Calculated properties

r2SCAN + a Boltzmann size-effect model predicts that α-ThSi2-type LaSi2 (space group I4_1/amd, no. 141) ((101) top surface, current in that plane and perpendicular to [010], single crystal with fully diffuse surfaces) (remark: not checked against measurements; its bulk resistivity comes from a calculation that missed its lab check) has a thin-film resistivity at 295 K (5 nm thick) of 39.1 μΩ cm, a thin-film resistivity at 295 K (10 nm thick) of 31.5 μΩ cm and a thin-film resistivity at 295 K (20 nm thick) of 27.6 μΩ cm. RPBE + a Boltzmann size-effect model predicts that the Os-Al compound Os2Al3 (space group I4/mmm, no. 139) (averaged over orientations, single crystal with fully diffuse surfaces) (remark: not checked against measurements; its bulk resistivity comes from a calculation that missed its lab check) has a thin-film resistivity at 295 K (5 nm thick) of 47.8 μΩ cm, a thin-film resistivity at 295 K (10 nm thick) of 36.3 μΩ cm, a thin-film resistivity at 295 K (20 nm thick) of 30.2 μΩ cm and a thin-film resistivity at 295 K (50 nm thick) of 26.6 μΩ cm. r2SCAN + a Boltzmann size-effect model predicts that AlB2-type TaB2 (space group P6/mmm) ((10-10) top surface, current along [-12-10], single crystal with fully diffuse surfaces) (remark: not checked against measurements; its bulk resistivity comes from a calculation that missed its lab check) has a thin-film resistivity at 295 K (5 nm thick) of 17.0 μΩ cm, a thin-film resistivity at 295 K (10 nm thick) of 14.4 μΩ cm and a thin-film resistivity at 295 K (20 nm thick) of 13.0 μΩ cm. r2SCAN + a Boltzmann size-effect model gives hexagonal Pd2Si ((10-10) top surface, current in that plane and perpendicular to [0001], single crystal with fully diffuse surfaces) (remark: not checked against measurements; its bulk resistivity comes from a calculation that missed its lab check; the phonons aren't converged) a thin-film resistivity at 295 K (5 nm thick) of 42.2 μΩ cm, a thin-film resistivity at 295 K (10 nm thick) of 33.9 μΩ cm and a thin-film resistivity at 295 K (20 nm thick) of 29.3 μΩ cm. r2SCAN + a Boltzmann size-effect model predicts that orthorhombic NiSi (space group Pnma, no. 62) ((101) top surface, current along [010], single crystal with fully diffuse surfaces) (remark: not checked against measurements; its bulk resistivity comes from a calculation that missed its lab check) has a thin-film resistivity at 295 K (5 nm thick) of 20.8 μΩ cm, a thin-film resistivity at 295 K (10 nm thick) of 15.4 μΩ cm and a thin-film resistivity at 295 K (20 nm thick) of 12.3 μΩ cm. PBEsol + a Boltzmann size-effect model predicts that CaF2-type NiSi2 (averaged over orientations, single crystal with fully diffuse surfaces) (remark: not checked against measurements; its bulk resistivity comes from a calculation that missed its lab check) has a thin-film resistivity at 295 K (5 nm thick) of 23.8 μΩ cm, a thin-film resistivity at 295 K (10 nm thick) of 17.6 μΩ cm, a thin-film resistivity at 295 K (20 nm thick) of 14.2 μΩ cm and a thin-film resistivity at 295 K (50 nm thick) of 12.1 μΩ cm. r2SCAN + a Boltzmann size-effect model gives NiAs-type IrSn ((11-20) top surface, current along [0001], single crystal with fully diffuse surfaces) (remark: not checked against measurements; its bulk resistivity comes from a calculation that missed its lab check) a thin-film resistivity at 295 K (5 nm thick) of 33.8 μΩ cm, a thin-film resistivity at 295 K (10 nm thick) of 25.4 μΩ cm and a thin-film resistivity at 295 K (20 nm thick) of 20.6 μΩ cm. r2SCAN with spin–orbit coupling + a Boltzmann size-effect model predicts that Ni2In3 (space group P-3m1) (averaged over orientations, single crystal with fully diffuse surfaces) (remark: not checked against measurements; its bulk resistivity comes from a calculation that missed its lab check) has a thin-film resistivity at 295 K (5 nm thick) of 21.5 μΩ cm, a thin-film resistivity at 295 K (10 nm thick) of 15.0 μΩ cm, a thin-film resistivity at 295 K (20 nm thick) of 11.4 μΩ cm and a thin-film resistivity at 295 K (50 nm thick) of 8.99 μΩ cm.